Simulation summary

| Compound | Space group | Case | Functional | Remark | Result |
|---|---|---|---|---|---|
| the reaction TaCp(CO)* → Ta(CO)* + (Cp)* on Al-terminated Al3Ta(110) | - | - | harmonic transition-state theory on RPBE//rev-vdW-DF2 | only an estimate, as no saddle converged | log10 of the forward rate coefficient in s⁻¹ at 200 °C -13.2; log10 of the forward rate coefficient in s⁻¹ at 300 °C -8.5; log10 of the forward rate coefficient in s⁻¹ at 400 °C -5.3; log10 of the reverse reaction rate per site in s⁻¹ at unit coverages and 300 °C 6.6 |
| gas-phase reaction Te(iPr)Cl → TeCl + iPr | - | - | a collision-limit estimate on CCSD(T)//PBE0-D3(BJ) | not checked against measurements; spin-orbit coupling is treated only roughly | upper limit of log10 k∞ (k∞ in s⁻¹) at 200 °C -5.1; upper limit of log10 k∞ (k∞ in s⁻¹) at 300 °C -1.0; upper limit of log10 k∞ (k∞ in s⁻¹) at 400 °C 1.9 |
| an isolated pair of neutral Ne and As atoms | - | lowest electronic state found, the interaction energy over the bare nuclei's repulsion | scalar-relativistic r2SCAN | not checked against measurements | V(r)/[Z₁Z₂e²/(4πε₀r)] at a separation of 1.6 Å 0.00165; V(r)/[Z₁Z₂e²/(4πε₀r)] at a separation of 1.8 Å 0.00117; V(r)/[Z₁Z₂e²/(4πε₀r)] at a separation of 2 Å 0.000754; V(r)/[Z₁Z₂e²/(4πε₀r)] at a separation of 2.2 Å 0.000442; V(r)/[Z₁Z₂e²/(4πε₀r)] at a separation of 2.4 Å 0.000252; V(r)/[Z₁Z₂e²/(4πε₀r)] at a separation of 2.6 Å 0.000139 |
| V_O + H near the interface of a-HfO₂ on a-InGaZn₄O₇ | - | 1.8 angstroms inside the HfO₂ (amorphous) from interface 1 | DFT-HSE06 | one site in one model; the defect moves or rebonds away from this site; a lower structure may be missing; includes a wider rearrangement of the stack; not checked against measurements | Eb(H) at constant q = +2 (vs. free H atom, Eb > 0 means bound) -0.23 eV |
| clean (2×1)-reconstructed Si₀.₇₅Ge₀.₂₅(001) | - | reaction SiH3CH3(g) → SiH2CH3* + H* (dissociative adsorption) at the two atoms of one dimer (bare Si and bare Si), A = 2.41 nm² per surface cell | r2SCAN+rVV10 | one random arrangement of the alloy | d(Si–Si) at the TS (bond formed) 2.80 Å; d(H–Si) at the TS (bond formed) 1.59 Å; R(Si-H) in the transition-state geometry, bond broken 1.74 Å; minimum possible magnitude of the imaginary frequency at the saddle point 141 1/cm |
| amorphous In₂O₃ (a-In₂O₃) | - | O atom (bonded to 4 In; 3.63 Å from the defect) at an O vacancy holding two H (charge +2; as one H on metal and a hydroxyl; the missing O was bonded to 4 In; nearest metals In at 2.0 Å, In at 2.3 Å, In at 2.4 Å, In at 3.0 Å and In at 3.7 Å) | DFT-r2SCAN | not checked against measurements; a learned potential made the glass; without the cell's charged background, about 0.2 eV higher per unit of positive charge; with the core hole its sign may differ | initial-state O 1s core-level binding energy shift relative to the O average in the defect-free film 0.13 eV; O 1s binding energy shift in the initial-state approximation, relative to the same atom without the defect 0.05 eV |
| 4H-SiC | P63mc | interstitial Ni, 4H polytype, neutral | DFT-PBEsol | from a small supercell, whose images affect the defect strongly | on-site force constant of Ni along the softest direction 13.5 eV/Å²; Ni self-force constant in the principal direction of intermediate stiffness 13.6 eV/Å²; on-site spring constant k_max of nickel in the direction of greatest stiffness 13.6 eV/Å² |
| Al substituting for Co at the Σ5 (310)[001] symmetric tilt grain boundary in fluorite CoSi2 | - | most stable site, one solute atom per 0.89 nm² | DFT-r2SCAN | - | shortest Al-Co distance from the solute 2.44 Å; shortest Al-Si distance from the solute 2.45 Å; Al solute charge from Bader analysis 2.06 e; Voronoi cell volume of the Al solute 14.2 Å³ |